Simulation summary

[optB88-vdW] Zr2Ta2WC5 (Cm), neutral Zr vacancy (site 2 of 2), 30-atom cell, from the pure elements (remark: doubtful: it includes the strain energy of another functional's geometry): E_form = 5.96 eV
[LDA] CsKZnSn (Amm2), neutral Cs-on-K antisite, 32-atom cell, from the pure elements (remark: doubtful: it includes the strain energy of another functional's geometry): E_form = -0.22 eV
[optB88-vdW] Al3C3Hf4Nb2 (C2/c, no. 15), neutral carbon self-interstitial, relative to the pure elements, supercell of 24 atoms (remark: doubtful: it includes the strain energy of another functional's geometry): E_form = 0.92 eV
[N12] AlBBa2Pd6 (C2/m, no. 12), neutral hydrogen interstitial defect, relative to the pure elements, supercell of 30 atoms (remark: doubtful: it includes the strain energy of another functional's geometry): E_form = 0.17 eV
[r²SCAN] In5Ga2P6As (P1), neutral Ga vacancy (next to 2 As and 2 P), 28-atom cell, from the pure elements: E_form = 4.18 eV
[r²SCAN] As2Cs2HgK2 (R-3m, no. 166), neutral mercury on the arsenic site, relative to the pure elements, supercell of 28 atoms: E_form = 1.96 eV
[PET-OMat-S (machine-learned potential)] CdAl2SnO6 (R3), neutral Sn vacancy, 40-atom cell, from the pure elements: E_form = 9.31 eV
[PBEsol] Nb2Rh9Sc (P4/mmm, no. 123), neutral niobium on the scandium site, relative to the pure elements, supercell of 48 atoms: E_form = 0.03 eV
[r²SCAN] Mn6N (C2/m), neutral N interstitial, 28-atom cell, Mn-rich: E_form = -2.53 eV
[PBEsol] Nb3In (P4/mmm), neutral Nb vacancy (14-fold site), 32-atom cell, Nb-rich: E_form = 3.05 eV
[PBEsol] GaInMn2O6 (R3, no. 146), neutral vacancy on the indium sublattice, relative to the pure elements, supercell of 40 atoms: E_form = 2.05 eV
[LDA] Al2Hf6Pt (P-62m, no. 189), neutral hydrogen interstitial defect, relative to the pure elements, supercell of 27 atoms (remark: doubtful: it includes the strain energy of another functional's geometry): E_form = -1.07 eV
[HSE06] PtSiZr4 (P4/mcc, no. 124), neutral platinum self-interstitial, relative to the pure elements, supercell of 24 atoms (remark: doubtful: it includes the strain energy of another functional's geometry): E_form = 1.30 eV
[LDA] Br4Na2Sn (Cmmm, no. 65), neutral vacancy on the bromine sublattice (4-fold site), relative to the pure elements, supercell of 28 atoms (remark: doubtful: it includes the strain energy of another functional's geometry): E_form = 3.45 eV
[HSE06] Ag3Sc2 (I4/mmm, no. 139), neutral scandium on the silver site (next to 6 Ag and 8 Sc), Sc-rich environment, 25 atoms per supercell (remark: doubtful: it includes the strain energy of another functional's geometry): E_form = 0.69 eV
[LDA] Ti10PdSb5 (C2), neutral Ti-on-Sb antisite (next to 10 Ti), 32-atom cell, from the pure elements (remark: doubtful: it includes the strain energy of another functional's geometry): E_form = 2.14 eV